First-principles data

At the r2SCAN meta-GGA level, an O atom (bonded to 1 Ga and 2 Zn; 1.60 Å from the defect) at interstitial H (charge -1; as a hydroxyl; nearest metals Zn at 2.4 Å, Zn at 2.4 Å, Zn at 2.5 Å, Zn at 2.6 Å and Ga at 2.7 Å) in a-GaZnO (Ga:Zn = 1:1) (remark: such values missed their lab check; a learned potential made the glass; metals trap two of the electrons; includes a lasting rearrangement of the glass) shows a quadrupole coupling C_Q of ¹⁷O of 2.80 MHz and a field-gradient asymmetry η of 0.83. At the LAK on r2SCAN geometries level, an O atom (bonded to 3 In; 3.99 Å from the defect) at interstitial H (charge -1; as a hydroxyl; nearest metals Zn at 2.2 Å, Zn at 2.4 Å, In at 2.5 Å, Zn at 2.7 Å and In at 2.7 Å) in amorphous oxide with a metal composition of In:Ga:Zn = 5:1:6 (remark: such values missed their lab check; a learned potential made the glass; it may ionize in a larger cell; metals trap two of the electrons, and in HSE06 such forms are almost never as stable as charge +1) shows a quadrupole coupling C_Q of ¹⁷O of 4.85 MHz. According to HSE06 on r2SCAN geometries, an O atom (bonded to 2 Ga and 1 Zn; to 1 In, 2 Ga and 1 Zn without the defect; 2.65 Å from the defect) at interstitial H (charge -1; as a hydroxyl; nearest metals Ga at 2.4 Å, In at 2.5 Å, Ga at 2.7 Å, Zn at 2.7 Å and In at 2.7 Å) in amorphous oxide with a metal composition of In:Ga:Zn = 2:1:1 (remark: such values missed their lab check; a learned potential made the glass; metals trap two of the electrons, and in HSE06 such forms are almost never as stable as charge +1; includes a lasting rearrangement of the glass) has a quadrupole coupling C_Q of ¹⁷O of -3.26 MHz. At the LAK on r2SCAN geometries level, an O atom (bonded to 1 In, 1 Ga and 1 Zn at 1.84 to 2.11 Å) in amorphous oxide with a metal composition of In:Ga:Zn = 1:1:4 (undefected host, quenched structure no. 6) (remark: such values missed their lab check; a learned potential made the glass) shows a quadrupole coupling C_Q of ¹⁷O of 3.82 MHz. At the r2SCAN meta-GGA level, an O atom (bonded to 1 In and 2 Ga; 3.85 Å from the defect) at an O vacancy holding one H (charge -1; as H on metal; the missing O was bonded to 4 Ga; nearest metals Ga at 1.4 Å, Ga at 1.8 Å, Ga at 2.3 Å, Ga at 2.5 Å and Ga at 3.3 Å) in a-InGaO (In:Ga = 1:5) (remark: such values missed their lab check; a learned potential made the glass; it may ionize in a larger cell; metals trap two of the electrons, and in HSE06 such forms are almost never as stable as charge +1) shows a quadrupole coupling C_Q of ¹⁷O of 4.83 MHz and a field-gradient asymmetry η of 0.41. According to HSE06 on r2SCAN geometries, an O atom (bonded to 3 Ga; 3.65 Å from the defect) at interstitial H (charge -1; as a hydroxyl; nearest metals Ga at 2.5 Å, Ga at 2.5 Å, Ga at 2.7 Å, Ga at 3.2 Å and Ga at 3.2 Å) in amorphous Ga2O3 (remark: such values missed their lab check; a learned potential made the glass; metals trap two of the electrons) has a quadrupole coupling C_Q of ¹⁷O of 5.38 MHz. At the LAK on r2SCAN geometries level, an O atom (bonded to 4 In; 2.62 Å from the defect) at interstitial H (charge -1; as H on metal; nearest metals In at 1.9 Å, In at 2.0 Å, In at 2.6 Å, In at 3.2 Å and In at 3.5 Å) in a-InZnO (In:Zn = 1:1) (remark: such values missed their lab check; a learned potential made the glass; usually not the lowest form at this charge) shows a quadrupole coupling C_Q of ¹⁷O of -2.32 MHz. At the HSE06 on r2SCAN geometries level, an O atom (bonded to 2 In and 2 Zn; 3.37 Å from the defect) at an O vacancy holding one H (charge -1; as H on metal; the missing O was bonded to 3 In; nearest metals In at 2.1 Å, In at 2.6 Å, In at 2.6 Å, Ga at 2.6 Å and Ga at 3.1 Å) in amorphous oxide with a metal composition of In:Ga:Zn = 2:1:3 (remark: such values missed their lab check; a learned potential made the glass; the structure isn't a minimum in HSE06; it may ionize in a larger cell; metals trap two of the electrons, and in HSE06 such forms are almost never as stable as charge +1) shows a quadrupole coupling C_Q of ¹⁷O of -2.05 MHz. According to HSE06 on r2SCAN geometries, an O atom (bonded to 1 In and 3 Zn; 2.95 Å from the defect) at interstitial H (charge +1; as a hydroxyl; nearest metals Zn at 2.5 Å, Zn at 2.5 Å, Zn at 2.7 Å, Zn at 2.7 Å and In at 2.8 Å) in a-InZnO (In:Zn = 1:2) (remark: such values missed their lab check; a learned potential made the glass; the sign means little, as η is near 1) has a quadrupole coupling C_Q of ¹⁷O of 1.38 MHz. According to r2SCAN meta-GGA, an O atom (bonded to 3 In; 2.74 Å from the defect) at interstitial H (charge -1; as H on metal; nearest metals In at 1.8 Å, In at 2.1 Å, In at 2.8 Å, In at 3.1 Å and In at 3.2 Å) in a-InZnO (In:Zn = 5:1) (remark: such values missed their lab check; a learned potential made the glass; usually not the lowest form at this charge) has a quadrupole coupling C_Q of ¹⁷O of 5.88 MHz and a field-gradient asymmetry η of 0.63. At the LAK on r2SCAN geometries level, an O atom (bonded to 3 Ga; 3.14 Å from the defect) at an O vacancy (charge 0; the missing O was bonded to 2 Ga and 1 Zn; nearest metals Ga at 1.4 Å, Ga at 1.7 Å, Zn at 2.1 Å, Ga at 3.5 Å and Ga at 3.8 Å) in a-GaZnO (Ga:Zn = 2:1) (remark: such values missed their lab check; a learned potential made the glass) shows a quadrupole coupling C_Q of ¹⁷O of 4.58 MHz. According to r2SCAN meta-GGA, an O atom (bonded to 3 In and 1 Zn; 3.23 Å from the defect) at an O vacancy (charge +2; the missing O was bonded to 2 In and 1 Zn; nearest metals In at 2.4 Å, Zn at 2.6 Å, In at 2.8 Å, In at 3.0 Å and In at 3.1 Å) in amorphous In-Zn oxide (In:Zn = 2:1) (remark: such values missed their lab check; a learned potential made the glass) has a quadrupole coupling C_Q of ¹⁷O of 1.99 MHz and a field-gradient asymmetry η of 0.65. According to r2SCAN with semicore states, an O atom (bonded to 3 Zn at 1.83 to 1.95 Å) in amorphous oxide with a metal composition of In:Ga:Zn = 1:3:6 (undefected host, quenched structure no. 8) (remark: such values missed their lab check; a learned potential made the glass) has a quadrupole coupling C_Q of ¹⁷O of 5.22 MHz. At the HSE06 on r2SCAN geometries level, an O atom (bonded to 3 In and 1 Ga; 3.77 Å from the defect) at interstitial H (charge -1; as H on metal; nearest metals In at 1.8 Å, In at 1.9 Å, In at 2.9 Å, In at 3.2 Å and In at 3.3 Å) in a-InGaO (In:Ga = 3:1) (remark: such values missed their lab check; a learned potential made the glass; usually not the lowest form at this charge; the sign means little, as η is near 1) shows a quadrupole coupling C_Q of ¹⁷O of -1.66 MHz. According to HSE06 on r2SCAN geometries, an O atom (bonded to 2 In and 2 Ga; 2.68 Å from the defect) at an O vacancy holding one H (charge +1; as H on metal; the missing O was bonded to 1 In, 2 Ga and 1 Zn; nearest metals Ga at 1.9 Å, In at 2.4 Å, Zn at 2.5 Å, Ga at 2.6 Å and Ga at 3.5 Å) in amorphous oxide with a metal composition of In:Ga:Zn = 3:2:1 (remark: such values missed their lab check; a learned potential made the glass) has a quadrupole coupling C_Q of ¹⁷O of 3.37 MHz. According to LAK on r2SCAN geometries, an O atom (bonded to 1 Ga and 3 Zn at 1.84 to 2.16 Å) in a-GaZnO (Ga:Zn = 5:1) (undefected host, quenched structure no. 6) (remark: such values missed their lab check; a learned potential made the glass) has a quadrupole coupling C_Q of ¹⁷O of -2.58 MHz. According to r2SCAN meta-GGA, an O atom (bonded to 1 In and 3 Zn; 3.03 Å from the defect) at an O vacancy holding two H (charge 0; as two H on metals; the missing O was bonded to 1 In, 1 Ga and 2 Zn; nearest metals In at 2.1 Å, Zn at 2.1 Å, Zn at 2.1 Å, Ga at 2.5 Å and Zn at 3.4 Å) in amorphous oxide with a metal composition of In:Ga:Zn = 1:1:2 (remark: such values missed their lab check; a learned potential made the glass) has a quadrupole coupling C_Q of ¹⁷O of 4.17 MHz and a field-gradient asymmetry η of 0.27. At the HSE06 on r2SCAN geometries level, an O atom (bonded to 3 In and 1 Ga; 2.81 Å from the defect) at an O vacancy (charge 0; the missing O was bonded to 2 In, 1 Ga and 1 Zn; nearest metals Zn at 1.5 Å, Ga at 1.6 Å, In at 2.7 Å, In at 2.7 Å and Zn at 3.2 Å) in amorphous oxide with a metal composition of In:Ga:Zn = 2:1:2 (remark: such values missed their lab check; a learned potential made the glass) shows a quadrupole coupling C_Q of ¹⁷O of -1.15 MHz. According to HSE06 on r2SCAN geometries, an O atom (bonded to 1 In and 2 Ga; 3.89 Å from the defect) at interstitial H (charge -1; as H on metal; nearest metals In at 1.8 Å, In at 2.2 Å, In at 2.5 Å, Ga at 3.0 Å and Ga at 3.2 Å) in a-InGaO (In:Ga = 1:1) (remark: such values missed their lab check; a learned potential made the glass; usually not the lowest form at this charge) has a quadrupole coupling C_Q of ¹⁷O of 6.12 MHz. At the LAK on r2SCAN geometries level, an O atom (bonded to 2 Ga and 2 Zn; 3.87 Å from the defect) at an O vacancy holding two H (charge 0; as two H on metals; the missing O was bonded to 4 Zn; nearest metals Zn at 1.6 Å, Zn at 1.8 Å, Zn at 2.3 Å, Zn at 2.6 Å and Zn at 3.4 Å) in a-GaZnO (Ga:Zn = 1:2) (remark: such values missed their lab check; a learned potential made the glass) shows a quadrupole coupling C_Q of ¹⁷O of -3.35 MHz. According to LAK on r2SCAN geometries, an O atom (bonded to 3 In and 1 Zn; 3.50 Å from the defect) at an O vacancy holding one H (charge -1; as H on metal; the missing O was bonded to 3 In and 1 Zn; nearest metals In at 1.6 Å, In at 2.0 Å, Zn at 2.3 Å, In at 2.7 Å and In at 3.6 Å) in a-InZnO (In:Zn = 1:3) (remark: such values missed their lab check; a learned potential made the glass; it may ionize in a larger cell; metals trap two of the electrons, and in HSE06 such forms are almost never as stable as charge +1) has a quadrupole coupling C_Q of ¹⁷O of -1.80 MHz. At the HSE06 on r2SCAN geometries level, an O atom (bonded to 4 Zn; 3.36 Å from the defect) at an O vacancy (charge 0; the missing O was bonded to 4 Zn; nearest metals Zn at 1.6 Å, Zn at 1.7 Å, Zn at 1.8 Å, Zn at 2.0 Å and Zn at 3.4 Å) in a-InZnO (In:Zn = 1:5) (remark: such values missed their lab check; a learned potential made the glass) shows a quadrupole coupling C_Q of ¹⁷O of -1.54 MHz. According to r2SCAN with semicore states, an O atom (bonded to 3 In and 1 Zn at 1.97 to 2.34 Å) in amorphous oxide with a metal composition of In:Ga:Zn = 3:1:1 (undefected host, quenched structure no. 6) (remark: such values missed their lab check; a learned potential made the glass) has a quadrupole coupling C_Q of ¹⁷O of -1.39 MHz. At the LAK on r2SCAN geometries level, an O atom (bonded to 2 Ga and 1 Zn; to 2 Ga without the defect; 2.88 Å from the defect) at an O vacancy holding one H (charge -1; as H on metal; the missing O was bonded to 1 In, 2 Ga and 1 Zn; nearest metals Ga at 1.6 Å, Ga at 1.8 Å, Zn at 2.5 Å, In at 2.8 Å and Ga at 3.3 Å) in amorphous oxide with a metal composition of In:Ga:Zn = 2:3:1 (remark: such values missed their lab check; a learned potential made the glass; metals trap two of the electrons, and in HSE06 such forms are almost never as stable as charge +1) shows a quadrupole coupling C_Q of ¹⁷O of -2.57 MHz.